Q: What does r²SCAN+rVV10 give for LiBaCeTe3 [Cmcm]?
A: The electron effective mass along [100] is 0.46 m_0, the electron mass parallel to the b-axis is 0.61 m_0 and the electron effective mass me* along the c direction is 1.1 m_0.

Q: What does DFT (r2SCAN) give for orthorhombic ordered Sr0.25Ca0.75S [Cmmm]?
A: The electron mass parallel to the b-axis is 0.43 m_0, the electron effective mass along [100] is 0.46 m_0 and the electron effective mass me* along the c direction is 0.46 m_0.

Task: estimate the DFT (r2SCAN) result for NH4RbSO4 [Pnma].
Answer: electron effective mass me* along the c direction 0.49 m_0, electron mass parallel to the b-axis 0.49 m_0 and electron effective mass along [100] 0.53 m_0

Task: estimate the r²SCAN+U result for rhombohedral bismuth iron scandium oxide (BiFe2ScO6) [R3].
Answer: electron effective mass me* along the c direction 41 m_0

Q: What does r²SCAN+U give for rhombohedral NaO8S2V [R-3]?
A: The electron eff. mass (ab plane) is 12 m_0.

Q: What does r²SCAN+U give for triclinic MnO14P4V [P1]?
A: The electron effective mass along [100] is 1.3 m_0 and the electron mass 7° off the ab-plane normal is 45 m_0.

Q: What does r²SCAN+rVV10 give for tetragonal cesium rubidium mercury bromide (CsRb2Hg2Br7) [I4/mmm]?
A: The electron eff. mass (ab plane) is 0.28 m_0 and the electron effective mass me* along the c direction is 0.81 m_0.

Q: What does r²SCAN+U+rVV10 give for NiSbO2I [P21/m]?
A: The electron effective mass m* along a direction tilted 17° from the reciprocal axis a* is 4.6 m_0, the electron effective mass at 17° from the c axis is 13 m_0 and the electron mass parallel to the b-axis is 18 m_0.

Q: What does r²SCAN+U give for orthorhombic potassium cerium bromide (KCe2Br7) [Cmmm]?
A: The electron effective mass me* along the c direction is 44 m_0.

Q: What does DFT (r2SCAN) give for monoclinic barium scandium fluoride (BaSc2F8) [C2/m]?
A: The electron effective mass at 12° from the c axis is 2.6 m_0 and the electron effective mass m* along a direction tilted 12° from the reciprocal axis a* is 11 m_0.

Task: estimate the r²SCAN+U result for Sr4LaFe4CrO15 [Cm].
Answer: electron mass parallel to the b-axis 0.58 m_0, me* (⊥ bc) 6.0 m_0 and electron effective mass me* along the c direction 29 m_0

Task: estimate the DFT (r2SCAN) result for As2P [P1].
Answer: me* at 15° from [111] 0.12 m_0, me* at 7° from [1−1−1] 0.59 m_0 and me* at 6° from [01−1] 1.9 m_0

Task: estimate the r²SCAN+rVV10 result for monoclinic barium tin phosphide (Ba2SnP2) [P21/c].
Answer: electron mass parallel to the b-axis 0.40 m_0, electron effective mass me* along the c direction 0.59 m_0 and me* (⊥ bc) 5.8 m_0

Q: What does DFT (r2SCAN) give for tetragonal ClO3Ra2Sc [P4/nmm]?
A: The electron eff. mass (ab plane) is 0.54 m_0 and the electron effective mass me* along the c direction is 1.6 m_0.

Q: What does r²SCAN+rVV10 give for orthorhombic C4H16Cl6N2Sn [Pnnm]?
A: The electron effective mass me* along the c direction is 0.70 m_0, the electron mass parallel to the b-axis is 1.4 m_0 and the electron effective mass along [100] is 2.5 m_0.

Task: estimate the r²SCAN+rVV10 result for trigonal InSe3Si [P-31m].
Answer: electron eff. mass (ab plane) 0.15 m_0 and electron effective mass me* along the c direction 0.19 m_0

Q: What does r²SCAN+rVV10 give for monoclinic Br2CuFK [P21/m]?
A: The electron mass parallel to the b-axis is 2.5 m_0, the effective electron mass m*e (∥ [101]) is 12 m_0 and the me* at 10° from [10−1] is 30 m_0.

Q: What does DFT (r2SCAN) give for trigonal cesium mercury palladium fluoride (Cs3Hg2PdF9) [P-3m1]?
A: The electron eff. mass (ab plane) is 0.45 m_0 and the electron effective mass me* along the c direction is 0.55 m_0.

Task: estimate the DFT (r2SCAN) result for orthorhombic Ag5Cl2PS4 [Amm2].
Answer: electron mass parallel to the b-axis 0.21 m_0, electron effective mass me* along the c direction 0.30 m_0 and electron effective mass along [100] 0.32 m_0

Task: estimate the r²SCAN+rVV10 result for Rb2LiAlP2 [Ibam].
Answer: electron effective mass me* along the c direction 0.39 m_0, electron mass parallel to the b-axis 0.61 m_0 and electron effective mass along [100] 0.65 m_0

Q: What does r²SCAN+rVV10 give for orthorhombic Cl2O3Sb2Zn [Pnma]?
A: The electron effective mass me* along the c direction is 0.83 m_0, the electron mass parallel to the b-axis is 1.7 m_0 and the electron effective mass along [100] is 2.3 m_0.

Task: estimate the r²SCAN+rVV10 result for trigonal strontium europium iodide (SrEu2I6) [P-31m].
Answer: electron eff. mass (ab plane) 0.53 m_0 and electron effective mass me* along the c direction 1.1 m_0

Task: estimate the r²SCAN+rVV10 result for triclinic C18H18ClFeN [P-1].
Answer: me* at 15° from [101] 6.8 m_0 and me* at 2° from [10−1] 16 m_0

Task: estimate the r²SCAN+rVV10 result for triclinic Br4I2K2Ta [P-1].
Answer: me* at 7° from [111] 1.1 m_0, electron effective mass at 18° from the c axis 3.9 m_0 and me* at 13° from [1−10] 18 m_0

Task: estimate the r²SCAN+rVV10 result for tetragonal barium copper bromide (BaCuBr4) [I-4m2].
Answer: electron eff. mass (ab plane) 4.7 m_0

Q: What does r²SCAN+U give for reppiaite (H4Mn5O12V2)?
A: The me* at 25° from [10−1] is 10 m_0 and the me* at 7° from [101] is 19 m_0.

Task: estimate the DFT (r2SCAN) result for YAc(BO3)2 [C2/c].
Answer: me* at 2° from [10−1] 0.45 m_0, electron mass parallel to the b-axis 0.51 m_0 and me* at 16° from [101] 0.55 m_0

Task: estimate the r²SCAN+rVV10 result for orthorhombic potassium nickel telluride (K2Ni3Te4) [Fmmm].
Answer: electron effective mass along [100] 0.46 m_0, electron effective mass me* along the c direction 0.60 m_0 and electron mass parallel to the b-axis 0.94 m_0

Q: What does DFT (r2SCAN) give for monoclinic potassium strontium plutonium oxide (K2Sr2PuO6) [C2/m]?
A: The electron mass parallel to the b-axis is 12 m_0 and the electron effective mass along [100] is 14 m_0.

Task: estimate the DFT (r2SCAN) result for CaSeF6 [R-3].
Answer: electron eff. mass (ab plane) 2.5 m_0 and electron effective mass me* along the c direction 2.2 m_0

Task: estimate the r²SCAN+rVV10 result for orthorhombic cesium manganese vanadium sulfide (Cs2MnVS4) [Fddd].
Answer: electron effective mass along [100] 0.99 m_0, electron mass parallel to the b-axis 7.9 m_0 and electron effective mass me* along the c direction 26 m_0

Q: What does r²SCAN+rVV10 give for YOBr [P4/nmm]?
A: The electron eff. mass (ab plane) is 0.54 m_0 and the electron effective mass me* along the c direction is 1.3 m_0.